First-principles data

r2SCAN+rVV10 predicts that the W monomer on Ta(110) with a quarter of the first-layer atoms replaced by Pb (remark: not checked against measurements; a lower route may have been missed; the adatom is metastable, as it's lower once it enters or rearranges the surface; the added element's arrangement is assumed) has an activation energy for adatom hopping along the easiest direction of 1.536 eV.
r2SCAN+rVV10 predicts that the reaction Si-H + NH3 → Si-NH2 + H2 of one molecule with one Si-H bond in a-Si:H (10% H, H12Si108 cell) (at one 1.51 Å bond picked for a low product, with the attacked Si bonded to 1 H and 3 Si, and the leaving H to 1 Si, in the product) (remark: a learned potential made the glass) has a q_Bader(attacked Si) of 0.76 e and a net Bader charge on the reacting molecule's N of -1.58 e.
RPBE on r2SCAN+rVV10 geometries predicts that a w-Al0.67Sc0.33N(0001) capacitor (Pt(111) electrodes, shorted, V = 0) (8 cation planes thick, ordered alloy with zigzag chains of the rarer cation, fcc Pt strained to fit the film, abrupt single-domain model, with 1 N removed and 1 O added for each outermost cation at its top interface) (remark: not checked against measurements; a band edge is near the Fermi level in r2SCAN+rVV10, so carriers may spill into the film; such voltages were far off in lab checks, mostly with the wrong sign) has a built-in bias Vbi (TE minus BE electron barrier, D = 0) of -0.99 V.
DD-r2SCAN gives a Se-on-N substitution (SeN) in Al1 N1 (N↑ − N↓ equivalent to 0 μB at q = +1 and 1 μB at q = 0) (remark: such values missed their lab check) a vertical photoionization energy for electron emission from charge state 0 of 2.41 eV and a vertical emission energy for radiative capture of a hole by the defect in charge state 0 of 4.23 eV.